Calculated properties

VRb2Cs3F9 in P-1 was studied in r2SCAN+U, where its energy offset ΔE to the next same-spin valence band equals 0.67 eV and its separation of the valence-band edges of the two spin channels equals 0.69 eV.

Within DFT-r2SCAN, Hf4AuInN2 in P-6m2 is found to have an ε_1 at 633 nm of -4.4 and an imaginary relative permittivity (2nk) at 633 nm of 23.

CuLi2O2F in C2/m was studied in r2SCAN shifted to the HSE06 gap, where its n_∞ equals 2.05, its electronic contribution to the dielectric constant equals 4.21, its optical constant n at 589 nm equals 2.18, its long-wavelength birefringence equals 0.719, its birefringence at 589 nm equals 0.867 and its optical absorption edge at 1 μm⁻¹ (direct transitions only) equals 2.94 eV.

Within DFT-r2SCAN, AlCo2 in Cmmm is found to have an unscreened intraband plasma energy of 5.34 eV, a minimum unscreened plasma energy over polarizations of 4.93 eV, a lowest-energy plasmon of 17.91 eV, a negative of the ratio of the real to the imaginary part of the permittivity at 633 nm of 0.44, a fraction of incident sunlight absorbed by an opaque specimen of 40 % and a daylight transmittance of a 10 nm film of 32 %.

Within DFT-r2SCAN, Zn3PdRh2Zr3 in P-62m is found to have an absolute value of the nuclear quadrupole coupling constant of zinc of 4.70 MHz and a highest-frequency Zn NQR line of 1.26 MHz.

Within DFT-r2SCAN, CeLi2K2S4 in C2/m is found to have an absolute value of the nuclear quadrupole coupling constant of lithium of 0.041 MHz, a highest-frequency Li NQR line of 0.022 MHz, a zz component of the Ce electric-field-gradient tensor in its principal axis system of 8.75 ×10²¹ V/m² and a Ce-site field-gradient asymmetry parameter of 0.07.

Zn2LaCa2 in P4/mbm was studied in DFT-r2SCAN, where its R(450 nm) equals 50 %, its R(550 nm) equals 61 %, its R(633 nm) equals 64 % and its R(650 nm) equals 63 %.

Ga2Nb3TiN2 in P3m1 was studied in DFT-r2SCAN, where its L* equals 79, its CIE a* equals 1, its colour coordinate b* equals -4 and its C* equals 4.

Within r2SCAN+rVV10, DyPo in Fm-3m is found to have a reflection dip wavelength λ_dip of 510 nm and a reflectance at the dip of 14 %.

Within DFT-r2SCAN, Y3Pt4Zn2 in C2/m is found to have a stiffness coefficient c44 of 27.1 GPa, a stiffness coefficient c55 of 41.7 GPa, a stiffness coefficient c66 of 40.7 GPa, a stiffness coefficient c15 of -9.3 GPa, a stiffness coefficient c25 of -21.1 GPa and a stiffness coefficient c35 of -4.4 GPa.

Within DFT-r2SCAN, RhNb6Ta in Amm2 is found to have a density of states at the Fermi energy of 0.68 per eV per atom.

Sn2Al4Y3 in C2/m was studied in DFT-r2SCAN, where its mean Y Bader volume equals 17.7 Å^3, its mean Al Bader volume equals 17.4 Å^3 and its mean Sn Bader volume equals 37.9 Å^3.

SnTiSb in Fddd was studied in DFT-r2SCAN, where its N(E_F) including spin-orbit coupling equals 0.52 per eV per atom.

Zn2Ir3Hf in Cmmm was studied in DFT-r2SCAN, where its ε_1 at 633 nm equals 5.9 and its imaginary relative permittivity (2nk) at 633 nm equals 17.

ThRa3Te7 in Imm2 was studied in r2SCAN+rVV10, where its mean Ra Bader volume equals 33.1 Å^3, its mean Th Bader volume equals 23.3 Å^3 and its mean Te Bader volume equals 45.4 Å^3.

Within r2SCAN+rVV10, LaAgCsBr5 in C2/c is found to have an energy above the convex hull of 86 meV atom⁻¹, a cohesive energy of the solid of 3.66 eV per atom and a volumetric mass density of 4.22 g/cc.

Nb2TaHf in P4/mmm was studied in DFT-r2SCAN, where its spectral width of the hyperbolic regime equals 0.00 eV and its avg. Im ε_inter for λ from 800 to 2500 nm equals 33.

Within DFT-r2SCAN, Ni3B in Pnma is found to have a (ρλ)_max (worst transport axis) of 17.1 ×10⁻¹⁶ Ω m².

Within r2SCAN+rVV10, C30H30O4 in P-1 is found to have a theoretical E_g of 1.21 eV.

Pt8La3Sb in R3m was studied in DFT-r2SCAN, where its interband part of Im ε(ω) at a photon energy of 0.5 eV equals 64, its interband part of Im ε(ω) at a photon energy of 0.75 eV equals 57, its interband part of Im ε(ω) at a photon energy of 1 eV equals 23, its interband part of Im ε(ω) at a photon energy of 1.25 eV equals 25, its interband part of Im ε(ω) at a photon energy of 1.5 eV equals 21 and its interband part of Im ε(ω) at a photon energy of 2 eV equals 23.

Within DFT-r2SCAN, Au10MgSr in Pmmm is found to have a theoretical E_g of 0.00 eV.

Mn5CrP6O24 in P1 was studied in r2SCAN+U, where its m_h* (10° from c*) equals 1.9 mₑ, its hole mass 14° off [110] equals 6.7 mₑ and its hole mass 11° off [1−10] equals 18 mₑ.

Within DFT-r2SCAN, Ru2Ba5O10 in C2221 is found to have an electron density-of-states effective mass of 6.8 mₑ, an effective DOS N_c (T = 300 K) of 4.5e+20 per cm³, a gap to the next-higher conduction band in the same spin channel of 0.00 eV, an effective mass of a hole (m*_h) of 18 mₑ, a DOS effective mass m*_DOS (holes) of 9.6 mₑ and an effective valence band density of states (300 K) of 7.5e+20 per cm³.

Within DFT-r2SCAN, Ga3AuY in I4mm is found to have an unscreened intraband plasma energy of 4.25 eV, a minimum unscreened plasma energy over polarizations of 2.64 eV, a lowest-energy plasmon of 13.82 eV, a negative of the ratio of the real to the imaginary part of the permittivity at 633 nm of 0.09, a fraction of incident sunlight absorbed by an opaque specimen of 39 % and a daylight transmittance of a 10 nm film of 15 %.